Simulation summary

Task: estimate the r²SCAN on HSE06 geometries result for a selenium substitutional on oxygen (Se_O) in monoclinic zirconia in P2_1/c, #14 (charge +3, spin 1/2, on the O site with 3 Zr at a mean 2.09 Å, about C1 symmetry, nucleus: Zr with 7 O at 2.03 to 2.30 Å and 1 Se at 3.54 Å, 3.54 Å from the atom with the most spin) (remark: this charge is never the stable one; the isotropic part is numerically unsure by about 3 MHz; the isotropic part lacks core polarization; in a test radical the isotropic part was over 25% off the all-electron value).
Answer: isotropic component of the ⁹¹Zr hyperfine tensor -4.72 MHz

Task: estimate the DD-PBE0 on HSE06 geometries result for the complex formed by a titanium substitutional on hafnium and a lanthanum substitutional on hafnium (Ti_Hf–La_Hf) in ordered Hf0.5Zr0.5O2 in Pc, #7 (polar orthorhombic phase, Hf and Zr in alternate (001) planes, charge 0, spin 1/2, about C1 symmetry, nucleus: Zr with 7 O at 2.03 to 2.29 Å, 2.26 Å from the atom with the most spin) (remark: hardly checked against measurements for such a metal; a lower, rearranged state exists; the isotropic part is numerically unsure by about 3 MHz; the isotropic part lacks core polarization).
Answer: isotropic component of the ⁹¹Zr hyperfine tensor 5.85 MHz